Formula	Symmetry	Case	Functional	Remark	Result
(001)-oriented polar orthorhombic Hf0.5Zr0.5O2 (space group Pca2_1) between short-circuited titanium-terminated TiN(111) electrodes	-	8 cation planes thick, ordered alloy, rock-salt TiN strained to fit the film, abrupt single-domain model, polarization counted from cubic fluorite, with 1 O removed for each outermost cation at its top interface, at the bottom electrode	TASK on r2SCAN+rVV10 geometries	the same calculation in r2SCAN+rVV10 missed its lab check; a band edge is near the Fermi level in r2SCAN+rVV10, so carriers may spill into the film; includes any change in the interface's bonding	change in the interfacial barrier EC − EF on ferroelectric switching (P away from minus toward the electrode) 0.38 eV
organosilicate glass (SiCOH) with CH2 as a quarter of its bridges (modelled as Si32C16O48H32)	-	reaction Si-O + NH3 → Si-NH2 + H-O of one molecule with one Si-O bond, at one 1.62 Å bond picked for a low transition state, with the attacked Si bonded to 4 O, and the leaving O to 2 Si at an angle of 162° to the bond	transition-state theory on r2SCAN+rVV10	not checked against measurements; the glass is a bond-switching model; no tunnelling or back reaction	pre-exponential factor including the ZPE term at 900 °C (log10 of the value in s⁻¹) 13.1
co-substituted Sc_Al–O_N pair at the 180° (21-30) DW in wurtzite-phase AlN	-	IDB* with kinks 2.5 u.c. apart, migration step = shift of the existing kinks, q = +1, r1 = (0.333, 0.667, 0), r2 = (-0.333, 0.333, 0) (fractional, nonpolar parent cell), A_wall = 82 Å² per defect	PBEsol on r2SCAN+rVV10 geometries	not checked against measurements; uncorrected for its images' field, which can attract the wall	ΔE_barrier for the DW to pass the defect, overall, easier direction 1.178 eV; Ea for domain-wall motion past the defect (overall, hard direction) 1.182 eV
low-density a-InGaZnO4 containing one V_O, ρ = 5.24 g cm⁻³	-	mean value over the sites	DD-PBE0	a learned potential made the glass; not checked against measurements	E_CBM - E(+2/0) 0.72 eV; Ec − E(+2/0), both charge states taken after any downhill hop 0.57 eV; (+2/0) level depth below EC, both charge states fixed at one site 0.77 eV
Ni-doped polar orthorhombic HfO2 (Pca2₁) with Ni on 3.12% of cation sites and charge-compensating vacancies on 1.56% of O sites	-	fully relaxed, single Hf31NiO63 SQS	DFT-LDA	not checked against measurements	a 5.178 angstrom; b-axis length 4.973 angstrom; c lattice parameter 5.008 angstrom
α-cristobalite SiO2(101) surface with 4.9 single silanol groups per nm²	-	O atom (in C6H20Hf2N3O3; bonded to H and Hf; accepting an H bond from O) of the adsorbed product of the step Hf-O-H* + Hf(NMe2)4 → Hf-O-Hf(NMe2)3* + HNMe2 (earlier: HfCl4 binds at O-H and loses Cl as HCl, then H2O replaces the grafted group's Cl with OH, releasing HCl (three times)), areal coverage of 0.61 per square nanometer	PBEsol ΔSCF on r2SCAN+rVV10 geometries	its lab check passed, but had no case like this; the product may have lower forms	O 1s BE (vs. E_vac of the adsorbate-free surface, one-point calibration to experiment) 537.92 eV; ΔEB(O 1s) relative to the substrate line -0.03 eV
acetic acid adsorbed on bare monoclinic WO3(001)	-	intact molecule, surface coverage 0.92 nm^-2	ωB97M-V//r2SCAN+rVV10	-	adsorption energy, defined as E(adsorbate/surface) − E(surface) − E(free adsorbate) -1.40 eV
bare Mo(110) versus amorphous Si3N4 with 4.3 NH2 and 4.3 NH per nm²	-	initial uptake of bis(tert-butylimido)bis(dimethylamido)molybdenum after the inhibitor aniline (100 Pa; a layer with a one-molecule gap in each cell wherever it stays), precursor at 10 Pa	transition-state theory on r2SCAN+rVV10 (no better than guessing on published processes)	this method missed its lab check on sticking probabilities; first steps on ideal surfaces, not a film's selectivity; one patch of a glass that a learned potential made; the limits are for a further step that takes 1 s or no time; the slab has a lower form; this approach missed its lab check on selectivity; uptake on Mo(110) is rough	lower bound on the base-10 logarithm of the uptake rate on Mo(110) relative to Si3N4 at 150 °C 2.4; lower bound on the base-10 logarithm of the uptake rate on Mo(110) relative to Si3N4 at 250 °C -0.8; lower bound on the base-10 logarithm of the uptake rate on Mo(110) relative to Si3N4 at 350 °C -3.0; upper limit of log10 of the uptake rate on Mo(110) over that on Si3N4 at 150 °C 4.6; upper limit of log10 of the uptake rate on Mo(110) over that on Si3N4 at 250 °C 4.5; upper limit of log10 of the uptake rate on Mo(110) over that on Si3N4 at 350 °C 3.6
a free-standing (101) film of 12 cation layers cut from polar orthorhombic (Pca21) HfO2	-	polar axis c, with 1 × (F⁻ added on the positive face and O replaced by F on the negative face) per 36 Å² cell	r2SCAN+rVV10	the same calculation in HSE06 missed its lab check; the k-mesh can miss a band edge	ionisation potential from the bulk valence band maximum at the positively polarised face 7.08 eV; bulk-based ionization potential (IP) of the negative polar face 7.48 eV
Mo	Im-3m	freestanding 4.01-nm-thick (110)-oriented thin film, thickness 18 ML, temperature 300 K, current direction [001]	r2SCAN meta-GGA	not checked against measurements	width-normalized ballistic conductance 63.9 G₀/nm; area-normalized ballistic conductance 1.23 ×10¹⁵ S/m²; ballistic G/A as a fraction of the bulk value 1.00; bulk-normalized conductivity (CRTA, same τ as bulk) 0.919
CFCOH* → CFCO* + H* on Ru(0001)	-	-	RPBE//rev-vdW-DF2	not checked against measurements	ΔrE for separately adsorbed species -0.11 eV
gas-phase reaction AlF3(C2H4) → AlF3 + C2H4	-	-	a collision-limit estimate on ωB97M-V//PBE0-D3(BJ)	not checked against measurements	log₁₀ of the upper-bound high-pressure-limit rate coefficient in s⁻¹ at 200 °C 8.9; log₁₀ of the upper-bound high-pressure-limit rate coefficient in s⁻¹ at 300 °C 10.2; log₁₀ of the upper-bound high-pressure-limit rate coefficient in s⁻¹ at 400 °C 11.1